Compound & Space group & System & Theory & Result \\
\hline
joséite-B (Bi4Te2S) & - & in the unit cell of Sb4Te2S & rVV10 & modulus of rigidity (Hill average) 22.45 GPa; modulus of elasticity (Hill average) 58.96 GPa; elastic stiffness coefficient c11 89.68 GPa; elastic stiffness coefficient c12 35.40 GPa; elastic stiffness coefficient c13 42.06 GPa; elastic stiffness coefficient c33 61.16 GPa \\
rhombohedral CdGaPSe & R3m & - & vdW-DF2 & modulus of rigidity (Hill average) 23.89 GPa; modulus of elasticity (Hill average) 60.88 GPa; elastic stiffness coefficient c11 76.12 GPa; elastic stiffness coefficient c12 25.12 GPa; elastic stiffness coefficient c13 25.89 GPa; elastic stiffness coefficient c33 102.1 GPa \\
monoclinic Fe2Co2Pt5Au3 & Cm & - & EAM (force field) & modulus of rigidity (Hill average) 62.13 GPa; modulus of elasticity (Hill average) 171.2 GPa; Hill-averaged Poisson ratio 0.378; polycrystalline longitudinal elastic wave velocity v_l 4.224 km/s; transverse acoustic velocity v_T in polycrystalline form 1.873 km/s; θ_D from elastic constants 260.9 K \\
InGaAs2 & P-4m2 & on the lattice of InGaSb2 & SevenNet-l3i5 (machine-learned potential) & modulus of rigidity (Hill average) 20.61 GPa; modulus of elasticity (Hill average) 44.86 GPa; elastic stiffness coefficient c11 48.17 GPa; elastic stiffness coefficient c12 0.76 GPa; elastic stiffness coefficient c13 5.77 GPa; elastic stiffness coefficient c33 42.43 GPa \\
CrRu3Co2 & Amm2 & - & SevenNet-l3i5 (machine-learned potential) & modulus of rigidity (Hill average) 70.32 GPa; modulus of elasticity (Hill average) 192.3 GPa; Hill-averaged Poisson ratio 0.367; polycrystalline longitudinal elastic wave velocity v_l 5.744 km/s; transverse acoustic velocity v_T in polycrystalline form 2.629 km/s; θ_D from elastic constants 376.4 K \\
monoclinic RbSeO2F & P21/m & - & SevenNet-0 (machine-learned potential) & modulus of rigidity (Hill average) 6.49 GPa; modulus of elasticity (Hill average) 16.15 GPa; Hill-averaged Poisson ratio 0.243; polycrystalline longitudinal elastic wave velocity v_l 2.451 km/s; transverse acoustic velocity v_T in polycrystalline form 1.427 km/s; θ_D from elastic constants 167.1 K \\
trigonal Fe8RuNi & P3m1 & - & PET-OMat-S (machine-learned potential) & modulus of rigidity (Hill average) 121.9 GPa; modulus of elasticity (Hill average) 285.9 GPa; elastic stiffness coefficient c11 342.9 GPa; elastic stiffness coefficient c12 94.19 GPa; elastic stiffness coefficient c13 32.83 GPa; elastic stiffness coefficient c33 314.1 GPa \\
trigonal ZrP2O6Cl2 & P-3m1 & - & SevenNet-0+D3(BJ) (machine-learned potential) & modulus of rigidity (Hill average) 27.78 GPa; modulus of elasticity (Hill average) 65.89 GPa; elastic stiffness coefficient c11 134.2 GPa; elastic stiffness coefficient c12 51.14 GPa; elastic stiffness coefficient c13 12.64 GPa; elastic stiffness coefficient c33 21.62 GPa \\
ZrCr2B4 & Immm & - & MACE-MPA-0 (machine-learned potential) & modulus of rigidity (Hill average) 173.8 GPa; modulus of elasticity (Hill average) 429.6 GPa; Hill-averaged Poisson ratio 0.236; polycrystalline longitudinal elastic wave velocity v_l 9.101 km/s; transverse acoustic velocity v_T in polycrystalline form 5.352 km/s; θ_D from elastic constants 839.1 K \\
rhombohedral TiV2NiSi2 & R-3m & - & PET-OMat-S (machine-learned potential) & modulus of rigidity (Hill average) 31.26 GPa; modulus of elasticity (Hill average) 86.55 GPa; elastic stiffness coefficient c11 131.8 GPa; elastic stiffness coefficient c12 115.5 GPa; elastic stiffness coefficient c13 107.5 GPa; elastic stiffness coefficient c33 226.1 GPa \\
tetragonal Mg2BeZn2Te5 & I-4m2 & - & PET-MAD-S 1.6 (machine-learned potential) & modulus of rigidity (Hill average) 21.15 GPa; modulus of elasticity (Hill average) 54.52 GPa; elastic stiffness coefficient c11 77.77 GPa; elastic stiffness coefficient c12 16.86 GPa; elastic stiffness coefficient c13 33.13 GPa; elastic stiffness coefficient c33 65.32 GPa \\
rhombohedral Pb4SrTe5 & R-3m & - & PET-MAD-S 1.6 (machine-learned potential) & modulus of rigidity (Hill average) 20.90 GPa; modulus of elasticity (Hill average) 53.06 GPa; elastic stiffness coefficient c11 65.24 GPa; elastic stiffness coefficient c12 19.49 GPa; elastic stiffness coefficient c13 30.73 GPa; elastic stiffness coefficient c33 53.13 GPa \\
monoclinic ordered LaP0.8Sb0.2 & C2/m & - & PET-OMat-S (machine-learned potential) & modulus of rigidity (Hill average) 36.51 GPa; modulus of elasticity (Hill average) 92.26 GPa; Hill-averaged Poisson ratio 0.264; polycrystalline longitudinal elastic wave velocity v_l 4.601 km/s; transverse acoustic velocity v_T in polycrystalline form 2.607 km/s; θ_D from elastic constants 280.7 K \\
TiCoGa2 & Cmcm & - & PET-OMat-S (machine-learned potential) & modulus of rigidity (Hill average) 43.88 GPa; modulus of elasticity (Hill average) 118.3 GPa; Hill-averaged Poisson ratio 0.348; polycrystalline longitudinal elastic wave velocity v_l 5.153 km/s; transverse acoustic velocity v_T in polycrystalline form 2.485 km/s; θ_D from elastic constants 341.9 K \\
Sr4ZnO5 & I4/m & - & rigid-ion Morse (force field) & modulus of rigidity (Hill average) 45.12 GPa; modulus of elasticity (Hill average) 114.2 GPa; elastic stiffness coefficient c11 158.5 GPa; elastic stiffness coefficient c12 53.40 GPa; elastic stiffness coefficient c13 34.94 GPa; elastic stiffness coefficient c33 168.2 GPa \\
monoclinic Mg2InAl2 & P2/m & - & PET-MAD-S 1.6 (machine-learned potential) & modulus of rigidity (Hill average) 16.25 GPa; modulus of elasticity (Hill average) 43.88 GPa; Hill-averaged Poisson ratio 0.350; polycrystalline longitudinal elastic wave velocity v_l 4.431 km/s; transverse acoustic velocity v_T in polycrystalline form 2.126 km/s; θ_D from elastic constants 261.8 K \\
tetragonal NdCuIn3 & I4mm & - & MACE-MPA-0 (machine-learned potential) & modulus of rigidity (Hill average) 29.01 GPa; modulus of elasticity (Hill average) 75.90 GPa; elastic stiffness coefficient c11 94.50 GPa; elastic stiffness coefficient c12 46.07 GPa; elastic stiffness coefficient c13 53.47 GPa; elastic stiffness coefficient c33 99.75 GPa \\
rhombohedral Ru2CoAl4 & R-3m & - & MACE-MPA-0 (machine-learned potential) & modulus of rigidity (Hill average) 64.11 GPa; modulus of elasticity (Hill average) 169.5 GPa; elastic stiffness coefficient c11 263.2 GPa; elastic stiffness coefficient c12 110.9 GPa; elastic stiffness coefficient c13 98.04 GPa; elastic stiffness coefficient c33 289.4 GPa \\
rhombohedral Na4CuP2 & R-3m & - & MACE-MPA-0 (machine-learned potential) & modulus of rigidity (Hill average) 12.21 GPa; modulus of elasticity (Hill average) 32.67 GPa; elastic stiffness coefficient c11 64.15 GPa; elastic stiffness coefficient c12 21.63 GPa; elastic stiffness coefficient c13 16.13 GPa; elastic stiffness coefficient c33 65.59 GPa \\
hexagonal RbLuTe2 & P63/mmc & - & MACE-MPA-0 (machine-learned potential) & modulus of rigidity (Hill average) 14.86 GPa; modulus of elasticity (Hill average) 37.73 GPa; elastic stiffness coefficient c11 45.31 GPa; elastic stiffness coefficient c12 16.22 GPa; elastic stiffness coefficient c13 17.58 GPa; elastic stiffness coefficient c33 52.66 GPa \\
trigonal Mg3Hg3S4Se2 & P3m1 & - & PET-OMAD-S (machine-learned potential) & modulus of rigidity (Hill average) 14.09 GPa; modulus of elasticity (Hill average) 38.83 GPa; elastic stiffness coefficient c11 73.45 GPa; elastic stiffness coefficient c12 47.86 GPa; elastic stiffness coefficient c13 37.45 GPa; elastic stiffness coefficient c33 83.42 GPa \\
orthorhombic Ag2TiSe3 & Cmc21 & - & MACE-MPA-0 (machine-learned potential) & modulus of rigidity (Hill average) 9.74 GPa; modulus of elasticity (Hill average) 26.64 GPa; Hill-averaged Poisson ratio 0.368; polycrystalline longitudinal elastic wave velocity v_l 3.024 km/s; transverse acoustic velocity v_T in polycrystalline form 1.382 km/s; θ_D from elastic constants 154.2 K \\
orthorhombic Mg3NiO4 & Cmmm & - & PET-OMat-S (machine-learned potential) & modulus of rigidity (Hill average) 108.6 GPa; modulus of elasticity (Hill average) 266.2 GPa; maximum zone-centre vibrational frequency of the computational cell 552.5 1/cm; Hill-averaged Poisson ratio 0.226; polycrystalline longitudinal elastic wave velocity v_l 8.493 km/s; transverse acoustic velocity v_T in polycrystalline form 5.056 km/s \\
monoclinic Hf6SiGe5 & C2 & - & SevenNet-l3i5 (machine-learned potential) & modulus of rigidity (Hill average) 49.70 GPa; modulus of elasticity (Hill average) 131.9 GPa; Hill-averaged Poisson ratio 0.327; polycrystalline longitudinal elastic wave velocity v_l 4.186 km/s; transverse acoustic velocity v_T in polycrystalline form 2.123 km/s; θ_D from elastic constants 268.6 K \\
monoclinic CdPb4Se3Te2 & Cm & - & PBEsol & modulus of rigidity (Hill average) 22.70 GPa; modulus of elasticity (Hill average) 59.42 GPa; Hill-averaged Poisson ratio 0.308; polycrystalline longitudinal elastic wave velocity v_l 3.162 km/s; transverse acoustic velocity v_T in polycrystalline form 1.664 km/s \\
hexagonal ordered YTe0.5S0.5 & P63/mmc & - & PET-MAD-S 1.6 (machine-learned potential) & modulus of rigidity (Hill average) 42.88 GPa; modulus of elasticity (Hill average) 107.0 GPa; elastic stiffness coefficient c11 113.6 GPa; elastic stiffness coefficient c12 43.01 GPa; elastic stiffness coefficient c13 51.30 GPa; elastic stiffness coefficient c33 119.6 GPa \\
tetragonal W2Pt4CuNi & P4/nmm & - & MACE-MPA-0 (machine-learned potential) & modulus of rigidity (Hill average) 104.9 GPa; modulus of elasticity (Hill average) 280.6 GPa; elastic stiffness coefficient c11 379.4 GPa; elastic stiffness coefficient c12 245.0 GPa; elastic stiffness coefficient c13 227.2 GPa; elastic stiffness coefficient c33 436.0 GPa \\
tetragonal NbNi4 & I4/m & - & SevenNet-0 (machine-learned potential) & modulus of rigidity (Hill average) 57.01 GPa; modulus of elasticity (Hill average) 157.0 GPa; elastic stiffness coefficient c11 271.7 GPa; elastic stiffness coefficient c12 183.7 GPa; elastic stiffness coefficient c13 191.8 GPa; elastic stiffness coefficient c33 242.6 GPa \\
monoclinic CaRuCuSi2 & C2 & - & MACE-MPA-0 (machine-learned potential) & modulus of rigidity (Hill average) 50.92 GPa; modulus of elasticity (Hill average) 130.0 GPa; maximum zone-centre vibrational frequency of the computational cell 345.9 1/cm; energy relative to the ordered I-4m2 structure -23.98 meV per atom; Hill-averaged Poisson ratio 0.277; polycrystalline longitudinal elastic wave velocity v_l 5.670 km/s \\
tetragonal Sc2CoIn8 & P4/mmm & - & PET-OMat-S (machine-learned potential) & modulus of rigidity (Hill average) 25.22 GPa; modulus of elasticity (Hill average) 66.59 GPa; elastic stiffness coefficient c11 95.93 GPa; elastic stiffness coefficient c12 39.09 GPa; elastic stiffness coefficient c13 47.91 GPa; elastic stiffness coefficient c33 94.66 GPa \\
trigonal NaAcFeH6 & P3m1 & - & PET-OMat-S (machine-learned potential) & modulus of rigidity (Hill average) 26.63 GPa; modulus of elasticity (Hill average) 67.32 GPa; elastic stiffness coefficient c11 120.8 GPa; elastic stiffness coefficient c12 33.80 GPa; elastic stiffness coefficient c13 7.38 GPa; elastic stiffness coefficient c33 97.07 GPa \\
LaMn2Ge2N & Cmmm & - & PET-OMat-S (machine-learned potential) & modulus of rigidity (Hill average) 52.99 GPa; modulus of elasticity (Hill average) 133.8 GPa; Hill-averaged Poisson ratio 0.262; polycrystalline longitudinal elastic wave velocity v_l 4.806 km/s; transverse acoustic velocity v_T in polycrystalline form 2.728 km/s; θ_D from elastic constants 359.4 K \\